Computed values

hydroxyl-covered α-Al2O3(0001) surface bearing 15.3 bridging OH groups nm⁻², reaction O-AlH2(NEtMe2)* + H2O → O-AlH(OH)(NEtMe2)* + H2 (co-reactant's ligand exchange; following O-H* + AlH3(NEtMe2) → O-AlH2(NEtMe2)* + H2; the grafted Al is bonded to one O and one OH of the surface), A = 1.37 nm² per surface cell
functional: rev-vdW-DF2//r2SCAN+rVV10
remark: not checked against measurements; other bonds change too
reaction energy (from the separated reactants to the separated products): -1.25 eV
reaction energy (from the separated reactants to the adsorbed products, before desorption): -1.33 eV
desorption energy of the gaseous product: 0.09 eV

*SiCl2I → *SiCl2 + *I on the Co/Si-terminated CoSi2(110) facet
functional: rev-vdW-DF2
remark: not checked against measurements
reaction energy (each species adsorbed separately): -0.02 eV

SiOₓ glass (x = 1.75, simulated as Si40O70), reaction Si-Si + NH3 → Si-NH2 + H-Si of one molecule with one Si-Si bond, for a typical Si–Si bond of 2.31 Å, with 3 O and 1 Si neighbors on the attacked atom and 3 O and 1 Si on the leaving atom, whose other bonds make angles of 104°, 112° and 113° with this bond
functional: rev-vdW-DF2 on r2SCAN+rVV10 geometries
remark: the same calculation in r2SCAN+rVV10 missed its lab check on reaction energies; the glass is a bond-switching model
reaction energy (from the free gas and the empty glass, negative if favourable): 0.59 eV

otherwise clean Ge(001)-2×1 with an in-plane strain of −3.0%, reaction SiH2Cl* → SiH2* + Cl* (decomposition of an adsorbed fragment; the group's Cl moves to a surface Ge atom that is three or more bonds from its site, and its Si atom bonds to a surface Ge atom that is two bonds from its site) at the two atoms of one dimer (Ge-SiH2Cl and Ge-Cl), A = 2.41 nm² per surface cell
functional: r2SCAN+rVV10
remark: not checked against measurements; the reference surface relaxed to a lower form
reaction energy (to the product, at the best site found): -0.05 eV

bare rutile SnO2(110), reaction Hf(NMe2)4 → Hf(NMe2)3* + NMe2* (dissociative adsorption), 1.29 nm² cell
functional: RPBE//r2SCAN+rVV10
remark: not checked against measurements; other bonds change too; sensitive to the slab's thickness
reaction energy (from the separated reactants to the product): -2.75 eV

pristine GaP(110) surface, etch step (*P)2(*PF)GaF → the surface without it + GaF(g) (GaF leaving; once the site has reacted with 1 F2), surface area of 1.25 nm² per cell
functional: rev-vdW-DF2//r2SCAN+rVV10
remark: not checked against measurements
reaction energy (to the separated products): 2.31 eV
desorption energy of the gaseous product: 0.85 eV

CH3C(CH3)O* + O* → CH3C(CH2)O* + OH* on W(110)
functional: rev-vdW-DF2
remark: not checked against measurements
reaction energy (each species adsorbed separately): 0.56 eV

the reaction NiCl* → Ni* + Cl* on Al-terminated NiAl(100)
functional: RPBE//rev-vdW-DF2
remark: this method puts whole depositions too far uphill
reaction energy (each species adsorbed separately): -0.04 eV

uncovered Au(111) surface, reaction WF6 → WF5* + F* (dissociative adsorption), A = 1.16 nm² per surface cell
functional: RPBE//r2SCAN+rVV10
remark: not checked against measurements; a structure isn't fully relaxed
reaction energy (from the separated reactants to the product): 3.05 eV

surface reaction MoBr4* + SiH3* → MoBr3* + SiH3Br* on an Mo/Si-terminated (110) slab of tetragonal MoSi2
functional: RPBE//rev-vdW-DF2
remark: this method puts whole depositions too far uphill
reaction energy (each species adsorbed separately): 0.36 eV

dissociation of adsorbed CH3C(CH2)OH into adsorbed CH3C(CH2)O and H on Pt(111)
functional: r2SCAN+rVV10//rev-vdW-DF2
remark: not checked against measurements
reaction energy (each species adsorbed separately): 0.02 eV

hydroxylated MgO(111) slab bearing 13.1 bridging OH per nm², etch step *Mg + *OH + HCl(g) + H2O(g) → *Mg-Cl + H2O(g) + H2O(g) (HCl turning OH into H2O, with H2O as the proton's relay), simulation cell of 0.91 nm²
functional: RPBE//r2SCAN+rVV10
remark: not checked against measurements
reaction energy (from the separated reactants to the separated products): -0.25 eV
reaction energy (from the separated reactants to the adsorbed products, before desorption): -0.53 eV
desorption energy of both gaseous products: 0.28 eV

reaction SiCl2F* → SiClF* + Cl* on Si-terminated ZrSi2(021) (axes c < a < b)
functional: rev-vdW-DF2
remark: not checked against measurements
reaction energy (each species adsorbed separately): -0.65 eV

otherwise clean InP(110), reaction Cl* + H* → HCl(g) (recombinative desorption) at two top atoms that face each other across a trough (In-Cl and P-H), 1.47 nm² cell
functional: ωB97M-V//r2SCAN+rVV10
remark: not checked against measurements
reaction energy (to the separated products): 1.39 eV
reaction energy (to the adsorbed products, before desorption): 1.01 eV
desorption energy of the gaseous product: 0.38 eV

reaction Ir(cyclo[CCHCHCHCH])* → Ir* + cyclo[CCHCHCHCH]* on Al/Ir-terminated IrAl(110) precovered with 4.9 AlCl per nm², in-plane cell area 1.02 nm²
functional: r2SCAN+rVV10//rev-vdW-DF2
remark: this method puts whole depositions too far uphill; the layer rearranges into a higher form than its reference, and a lower one may exist; an adsorbed state may be short-lived
reaction energy (each species adsorbed separately): 0.93 eV

borophosphosilicate glass with three B and two P to 14 Si (modelled as Si28B6P4O75), reaction B-O + HBr → B-Br + H-O of one molecule with one B-O bond, at one 1.36 Å bond picked as typical, with the attacked B bonded to 3 O, and the leaving O to 1 B and 1 Si at an angle of 137° to the bond
functional: r2SCAN on r2SCAN+rVV10 geometries
remark: the same calculation in r2SCAN+rVV10 missed its lab check on reaction energies; the glass is a bond-switching model; the attacked bond doesn't fully break
reaction energy (from the free gas and the empty glass, negative if favourable): 0.77 eV

amorphous GeS2, reaction S-S + CH3OH → S-OCH3 + H-S of one molecule with one S-S bond, at one 2.06 Å bond picked as typical, with the attacked S bonded to 1 S and 1 Ge, and the leaving S to 2 S at an angle of 107° to the bond
functional: r2SCAN on r2SCAN+rVV10 geometries
remark: the same calculation in r2SCAN+rVV10 missed its lab check on reaction energies; a learned potential made the glass
reaction energy (from the free gas and the empty glass, negative if favourable): 1.02 eV

CH3CH2I* → CH2CH2I* + H*, Ir(111), 2.5 Me-amd nm⁻² precoverage, 1.61 nm² cell, Me-amd: N,N'-dimethylacetamidinate
functional: r2SCAN+rVV10//rev-vdW-DF2
remark: not checked against measurements
reaction energy (each species adsorbed separately): -0.21 eV

the reaction SiN(CH3)2* + H* → HN(CH3)2* + Si* on Si/Ti-terminated Ti5Si3(0001)
functional: optB88-vdW//rev-vdW-DF2
remark: not checked against measurements; the program warned about an electronic state
reaction energy (each species adsorbed separately): 1.30 eV

the reaction HI* + O* → OH* + I* on Al/Cu-terminated θ-CuAl2(101)
functional: optB88-vdW//rev-vdW-DF2
remark: not checked against measurements
reaction energy (each species adsorbed separately): -0.83 eV

Si(100)-(2×1), with one F on each dimer atom, etch step (*Si)2SiF2 + Br(g) → (*Si)SiBrF2 + *Si• (Br• breaking the Si-Si back bond; once the site has reacted with 1 F2), 1.18 nm² cell
functional: HSE06-D3(BJ)//r2SCAN+rVV10
remark: not checked against measurements; the path was followed in a higher electronic state; without the halogen atom's spin-orbit coupling
reaction energy (from the separated reactants to the product): -1.41 eV

fluorinated (111) surface of cubic bixbyite Y2O3, 3.1 F atoms/nm², ligand transfer F* + HCl → Cl* + HF, which hands Cl to a top Y atom (originally bonded to 3 O and 3 F), surface area of 1.94 nm² per cell
functional: ωB97M-V//r2SCAN+rVV10
remark: not checked against measurements; the ligand ends on another atom
reaction energy (from the separated reactants to the separated products): -0.44 eV

reaction Ru(C6H6)(chd)* → Ru(cyclo[CCHCHCHCHCH])(chd)* + H* on Al/Ru-terminated RuAl(110), chd: 1,3-cyclohexadiene
functional: optB88-vdW//rev-vdW-DF2
remark: this method puts whole depositions too far uphill; an adsorbate's ring lies on the surface, and has nearly left its metal
reaction energy (each species adsorbed separately): -2.34 eV

InGaZnO4 with an amorphous structure, reaction Zn-O + HBr → Zn-Br + H-O of one molecule with one Zn-O bond, one 2.05 Å bond, chosen for its low-lying saddle point, between the attacked Zn (bonded to 4 O) and the leaving O (bonded to 2 Ga and 2 Zn, at 99°, 113° and 126° to the bond)
functional: rev-vdW-DF2 on r2SCAN+rVV10 geometries
remark: the same calculation in r2SCAN+rVV10 missed its lab check on reaction energies; a learned potential made the glass; other bonds change too; the search is unsure in glasses with a metal; the molecule falls apart with no barrier
reaction energy (from the free gas and the empty glass, negative if favourable): 0.07 eV

elementary step SiH2Cl2* → SiHCl2* + H* on tetragonal WSi2(112) (Si termination) with CH3 pre-adsorbed at 4.8 per nm², in-plane cell area 1.24 nm²
functional: optB88-vdW//rev-vdW-DF2
remark: not checked against measurements; the surface itself rearranges; the layer rearranges into a higher form than its reference, and a lower one may exist
reaction energy (each species adsorbed separately): -0.27 eV

reaction Al(N(CH3)2)F2* → Al(N(CH3)2)F* + F* on Al-terminated D023-ZrAl3(110)
functional: r2SCAN+rVV10//rev-vdW-DF2
remark: this method puts whole depositions too far uphill
reaction energy (each species adsorbed separately): 0.32 eV

reaction HfCp(NH)Cl2* → HfCpNCl2* + H* on Hf/N-terminated HfN(100)
functional: rev-vdW-DF2
remark: this method puts whole depositions too far uphill
reaction energy (each species adsorbed separately): 0.49 eV

the reaction Rh(C2H4)2(acac)* → Rh(CH3C(O)CHC(CH2)O)(C2H4)2* + H* on Rh(100), acac: acetylacetonate
functional: optB88-vdW//rev-vdW-DF2
remark: this method puts whole depositions too far uphill
reaction energy (each species adsorbed separately): -0.47 eV

GaAs (110) surface, otherwise clean, reaction H* + H* → H2(g) (recombinative desorption) at two bonded surface atoms (Ga-H and P-H), A = 1.35 nm² per surface cell
functional: ωB97M-V//r2SCAN+rVV10
remark: not checked against measurements
reaction energy (to the separated products): 0.56 eV
reaction energy (to the adsorbed products, before desorption): 0.44 eV
desorption energy of the gaseous product: 0.12 eV

AlH(CH3)* dissociating to Al(CH3)* + H* on Al/Cu-terminated η2-CuAl(001) (b < c < a)
functional: r2SCAN+rVV10//rev-vdW-DF2
remark: this method puts whole depositions too far uphill
reaction energy (each species adsorbed separately): 0.52 eV

the reaction TiF4* + H* → TiF3* + HF* on Si/Ti-terminated C54-TiSi2(131) (axes a < b < c)
functional: rev-vdW-DF2
remark: this method puts whole depositions too far uphill
reaction energy (each species adsorbed separately): 0.57 eV

bare TiN(111) with Ti as the outermost layer, etch step CCl4(g) → CCl (on 3 Ti) + 3 Cl (each on 3 Ti) (CCl4 breaking its C-Cl bond), surface area of 0.93 nm² per cell
functional: RPBE//r2SCAN+rVV10
remark: not checked against measurements; its electronic state is in doubt; r2SCAN+rVV10's magnetism here may be an artefact
reaction energy (from the separated reactants to the product): -9.85 eV